Calculated properties

Compound  Symmetry  System  Functional  Result  measured
tetragonal Mo2Gd2O7  I41/a  -  r²SCAN+U  ρ 7.35 g/cm3; energy above the lowest-energy combination of other phases -30 meV atom⁻¹  -
monoclinic Ge2WO5  P21/c  -  r2SCAN meta-GGA  ρ 7.06 g/cm3; energy above the lowest-energy combination of other phases 119 meV atom⁻¹; atomization energy per atom 5.47 eV/atom; electronic DOS g(EF) 0.07 per eV per atom  -
rhombohedral Bi2SiTe5  R-3m  -  r²SCAN+rVV10  ρ 7.15 g/cm3; energy above the lowest-energy combination of other phases 200 meV atom⁻¹; atomization energy per atom 2.83 eV/atom; electronic DOS g(EF) 0.25 per eV per atom  -
tetragonal W9Si  P4/mmm  -  r2SCAN meta-GGA  ρ 18.00 g/cm3; energy above the lowest-energy combination of other phases 1 meV atom⁻¹; atomization energy per atom 7.68 eV/atom; electronic DOS g(EF) 0.34 per eV per atom  -
monoclinic Pd3RuP5  C2/c  -  r²SCAN+rVV10  ρ 6.76 g/cm3; energy above the lowest-energy combination of other phases 172 meV atom⁻¹; atomization energy per atom 4.59 eV/atom; electronic DOS g(EF) 0.27 per eV per atom  -
cubic In2Rh  Fm-3m  -  r2SCAN meta-GGA  ρ 8.75 g/cm3; energy above the lowest-energy combination of other phases 38 meV atom⁻¹; atomization energy per atom 3.82 eV/atom; electronic DOS g(EF) 0.49 per eV per atom  -
Mn2SnSiO6  I212121  -  r²SCAN+U+rVV10  ρ 5.08 g/cm3; energy above the lowest-energy combination of other phases 16 meV atom⁻¹  -
tetragonal Al2Be2Rh3Co2  I4/mmm  -  r2SCAN meta-GGA  ρ 7.95 g/cm3; atomization energy per atom 5.20 eV/atom; electronic DOS g(EF) 0.329 per eV per atom  -
Tl2Hg2Cd4Te7  Cm  -  r²SCAN+rVV10  ρ 6.96 g/cm3; energy above the lowest-energy combination of other phases 27 meV atom⁻¹; atomization energy per atom 2.30 eV/atom  -
tetragonal iron(II) chromite  I41/amd  -  r²SCAN+U  ρ 5.02 g/cm3; energy above the lowest-energy combination of other phases -49 meV atom⁻¹  FeCr2O4 (Fd-3m): density = 5.09 g/cm³ (293 K)
orthorhombic CuCa3O4  Pmmm  -  r2SCAN meta-GGA  ρ 4.01 g/cm3; energy above the lowest-energy combination of other phases 20 meV atom⁻¹; atomization energy per atom 5.29 eV/atom  -
trigonal gallium(I) selenide  P-3m1  -  r²SCAN+rVV10  ρ 5.29 g/cm3; energy above the lowest-energy combination of other phases 48 meV atom⁻¹; atomization energy per atom 3.33 eV/atom; electronic DOS g(EF) 0.11 per eV per atom  Ga2Se (phase not stated): density = 5.02 g/cm³
tetragonal Zn2Fe4Ba3As4P2  I4mm  -  r2SCAN meta-GGA  ρ 5.87 g/cm3; atomization energy per atom 3.83 eV/atom; electronic DOS g(EF) 0.056 per eV per atom  -
orthorhombic HfLaSbO5  C2221  no spin  r²SCAN+rVV10  ρ 7.27 g/cm3; atomization energy per atom 6.52 eV/atom  -
orthorhombic MnPoO3  Pbca  -  r²SCAN+U  ρ 7.30 g/cm3; energy above the lowest-energy combination of other phases 92 meV atom⁻¹  -
tetragonal triuranium silicide  P42/mmc  -  r2SCAN meta-GGA  ρ 15.02 g/cm3; energy above the lowest-energy combination of other phases 267 meV atom⁻¹; atomization energy per atom 5.26 eV/atom; electronic DOS g(EF) 1.85 per eV per atom  U3Si (I4/mcm): density = 15.3 g/cm³ (298 K)